Fr2PdH4 (space group I4/mmm) by DFT (PBEsol) → frequency of the lowest Γ-point optical mode (negative values denote imaginary frequencies) 25.67 1/cm, ⟨ε∞⟩ 3.169, static refractive index n(0) averaged over directions 1.780, birefringence Δn (ne − no) 0.003
Mn₂IrCo₂PdGa₂ (space group P-4m2) by LAK (remark: doubtful: it includes the strain energy of another functional's geometry) → formation energy -0.39 eV per atom
Cs₂BaGe₂Te₄ (space group C2/m) by HSE06 hybrid DFT → volumetric mass density 4.818 g cm⁻³, average nearest-neighbor distance 3.070 Å, a-axis lattice constant 19.39 Å, lattice parameter b 4.397 Å, c-axis length 9.668 Å, angle β between the conventional lattice vectors a and c 117.7 deg
MoTiSn₂Se₈ (space group C2/m) by PET-OMat-S (machine-learned potential) → formation energy -0.51 eV per atom
C₄H₁₂I₄N₂ (space group P-1), 3 GPa by HSE06+D3 → calculated smallest valence-to-conduction band gap at the same k-point 2.703 eV, directional harmonic mean hole mass ⟨1/mh*⟩⁻¹ 1.141 m₀
Ag₃BiSe₄ (space group C2/m) by DFT-LDA (remark: doubtful: it includes the strain energy of another functional's geometry) → formation energy -0.10 eV per atom
Sc₅Ag₄Li (space group P4/mmm) by r2SCAN meta-GGA → formation energy -0.19 eV per atom
BaAg2 (space group Cmmm) by HISS → density of states within about 0.4 eV of the Fermi energy 0.382 states/eV per atom, G_Hill 14.02 GPa, Young's modulus E in the Hill approximation 36.50 GPa, maximum phonon frequency at Γ (simulation cell) 122.2 1/cm, Voigt-Reuss-Hill Poisson ratio ν_VRH 0.302, longitudinal wave velocity of the polycrystalline aggregate 2.800 km s⁻¹
In₄GaSb₅ (space group I-4), strained +2.25% in shear between [001] and [100] by DFT (PBEsol) → ΔE vs. the undeformed cell 1.327 meV per atom, stress in shear 0.609 GPa
Na₂TlInI₄ (space group Imma) by SCAN → directional harmonic mean hole mass ⟨1/mh*⟩⁻¹ 1.381 m₀
SrIr2SiGe (space group I4mm) by HSE06 hybrid DFT (remark: without LO-TO splitting) → highest Γ-point phonon frequency 373 1/cm
Sn3CdO4 (space group R-3m) by vdW-DF → density of states within about 0.4 eV of the Fermi energy 0.094 states/eV per atom
Ga₅Al₃TeSe₇ (space group P3m1), ε_biax = -0.75% in the (0001) plane by DFT-LDA → calculated smallest valence-to-conduction band gap at the same k-point 0.414 eV
Ni₅S₅O₃ (space group Cm) by r2SCAN meta-GGA → density of states within about 0.4 eV of the Fermi energy 0.553 states/eV per atom
BaNiPb₃ (space group I4mm), lattice fixed to that of BaPdPb₃ by r2SCAN meta-GGA → C33 62.75 GPa, C44 16.95 GPa, Voigt-Reuss-Hill Poisson ratio ν_VRH 0.281, longitudinal wave velocity of the polycrystalline aggregate 2.637 km s⁻¹, aggregate shear-wave velocity VS 1.455 km s⁻¹, elastic Debye temperature θD 155.2 K
Ta₂V₃W (space group R-3m), ε_biax = -1% in the (11-20) plane by PET-OMAD-S (machine-learned potential) → volume 15.1 Å³ per atom